Computed values

compound & symmetry & method & directionally averaged hole effective mass (harmonic mean) [m_e] \\
\hline
ordered Hf0.5Zr0.5SSe & Pm & optB88-vdW & 0.310 \\